Calculated properties

Tm2Os3Ga10 (#127)
functional: r²SCAN
ε″ (interband, 0.5 eV): 43
ε″ (interband, 0.75 eV): 20
ε″ (interband, 1 eV): 19
ε″ (interband, 1.25 eV): 23
ε″ (interband, 1.5 eV): 16
ε″ (interband, 2 eV): 16

AmPd2 (#227)
functional: r²SCAN
ε″ (interband, 3 eV): 13
ε″ (interband, 5 eV): 6.8

SrMgAu2 (#62)
functional: r²SCAN
ε″ (interband, 3 eV): 6.3
ε″ (interband, 5 eV): 3.8

Sc2ZrRh3 (P4/mmm)
functional: r²SCAN
ε″ (interband, 0.5 eV): 76
ε″ (interband, 0.75 eV): 34
ε″ (interband, 1 eV): 21
ε″ (interband, 1.25 eV): 19
ε″ (interband, 1.5 eV): 16
ε″ (interband, 2 eV): 11

Sn5PTe4 (Imm2)
functional: r2SCAN+rVV10
ε″ (interband, 3 eV): 18
ε″ (interband, 5 eV): 4.3

BaPd6Al12 (#166)
functional: r²SCAN
ε″ (interband, 0.5 eV): 69
ε″ (interband, 0.75 eV): 59
ε″ (interband, 1 eV): 42
ε″ (interband, 1.25 eV): 34
ε″ (interband, 1.5 eV): 33
ε″ (interband, 2 eV): 25

ordered NiIn0.2Al0.8 (#123)
functional: r²SCAN
ε″ (interband, 0.5 eV): 16
ε″ (interband, 0.75 eV): 9.2
ε″ (interband, 1 eV): 5.6
ε″ (interband, 1.25 eV): 5.0
ε″ (interband, 1.5 eV): 5.0
ε″ (interband, 2 eV): 7.7

Sr2Zn3InGa4 (#115)
functional: r²SCAN
ε″ (interband, 0.5 eV): 37
ε″ (interband, 0.75 eV): 23
ε″ (interband, 1 eV): 15
ε″ (interband, 1.25 eV): 13
ε″ (interband, 1.5 eV): 20
ε″ (interband, 2 eV): 20

Sr5Ir2Ga5 (C2/m)
functional: r²SCAN
ε″ (interband, 0.5 eV): 83
ε″ (interband, 0.75 eV): 43
ε″ (interband, 1 eV): 24
ε″ (interband, 1.25 eV): 20
ε″ (interband, 1.5 eV): 17
ε″ (interband, 2 eV): 10

Y3Ru2Zn9 (#71)
functional: r²SCAN
ε″ (interband, 3 eV): 9.9
ε″ (interband, 5 eV): 6.6

Sc5Se7 (C2/m)
functional: r²SCAN
ε″ (interband, 3 eV): 10
ε″ (interband, 5 eV): 8.2

Cu5AuZn6 (Cmmm)
functional: r²SCAN
ε″ (interband, 0.5 eV): 59
ε″ (interband, 0.75 eV): 15
ε″ (interband, 1 eV): 6.1
ε″ (interband, 1.25 eV): 3.0
ε″ (interband, 1.5 eV): 1.8
ε″ (interband, 2 eV): 5.5

Sc4AuSiN (Cmcm)
functional: r²SCAN
ε″ (interband, 0.5 eV): 23
ε″ (interband, 0.75 eV): 33
ε″ (interband, 1 eV): 27
ε″ (interband, 1.25 eV): 20
ε″ (interband, 1.5 eV): 18
ε″ (interband, 2 eV): 18

ScZnAl (#71)
functional: r²SCAN
ε″ (interband, 0.5 eV): 28
ε″ (interband, 0.75 eV): 21
ε″ (interband, 1 eV): 21
ε″ (interband, 1.25 eV): 23
ε″ (interband, 1.5 eV): 21
ε″ (interband, 2 eV): 13

ordered BaAu2Ge1.5Si0.5 (#115)
functional: r²SCAN
ε″ (interband, 0.5 eV): 63
ε″ (interband, 0.75 eV): 34
ε″ (interband, 1 eV): 22
ε″ (interband, 1.25 eV): 18
ε″ (interband, 1.5 eV): 18
ε″ (interband, 2 eV): 12

CaTaIr2Al (#119)
functional: r²SCAN
ε″ (interband, 3 eV): 13
ε″ (interband, 5 eV): 9.1

Sc4PtAgAu2 (#166)
functional: r²SCAN
ε″ (interband, 0.5 eV): 61
ε″ (interband, 0.75 eV): 46
ε″ (interband, 1 eV): 22
ε″ (interband, 1.25 eV): 12
ε″ (interband, 1.5 eV): 8.2
ε″ (interband, 2 eV): 6.5

Y2Pt2Zn (#71)
functional: r²SCAN
ε″ (interband, 0.5 eV): 28
ε″ (interband, 0.75 eV): 37
ε″ (interband, 1 eV): 41
ε″ (interband, 1.25 eV): 26
ε″ (interband, 1.5 eV): 20
ε″ (interband, 2 eV): 14

Ti5Co4Ga (#123)
functional: r²SCAN
ε″ (interband, 0.5 eV): 82
ε″ (interband, 0.75 eV): 32
ε″ (interband, 1 eV): 20
ε″ (interband, 1.25 eV): 17
ε″ (interband, 1.5 eV): 17
ε″ (interband, 2 eV): 20

Ba2Pt6GeB (#166)
functional: r²SCAN
ε″ (interband, 3 eV): 10
ε″ (interband, 5 eV): 5.7

LaZn (Pnma)
functional: r²SCAN
ε″ (interband, 0.5 eV): 42
ε″ (interband, 0.75 eV): 34
ε″ (interband, 1 eV): 34
ε″ (interband, 1.25 eV): 35
ε″ (interband, 1.5 eV): 34
ε″ (interband, 2 eV): 27

MgCu2In2 (#164)
functional: r²SCAN
ε″ (interband, 3 eV): 18
ε″ (interband, 5 eV): 4.2

Ba3Al2Sn4 (#12)
functional: r²SCAN
ε″ (interband, 0.5 eV): 9.5
ε″ (interband, 0.75 eV): 9.6
ε″ (interband, 1 eV): 19
ε″ (interband, 1.25 eV): 23
ε″ (interband, 1.5 eV): 20
ε″ (interband, 2 eV): 19

Zr2WSi2 (#127)
functional: r²SCAN
ε″ (interband, 3 eV): 16
ε″ (interband, 5 eV): 9.1